Simulation summary

Compound & Case & Method & Remark & Franck–Condon level for +2 → +1 above the valence band top of 4H-SiC [eV] & Ionic relaxation energy in charge state +1 after a vertical transition from charge state +2 [eV] & 1D configuration coordinate offset ΔQ, charge states +2/+1 [amu^½ Å] \\
\hline
interstitial C near the interface of SiO2 on the polar faces of 4H-SiC (model 3) & 0.9 Å into the amorphous SiO2 from interface 1, the Si face, (0001), of 4H-SiC against SiO2, bonded to 1 C + 1 H at charge +2, bonded to 1 C + 1 H + 1 Si at charge -2 & HSE06 & one site in one model; the defect moves or rebonds away from this site; this method missed its lab check; includes rebonding & 1.66 & 1.25 & 4.3 \\